First-principles data

Task: estimate the r2SCAN+D4 result for LaLuS2F2 (C2/m).
Answer: me* 0.47 m0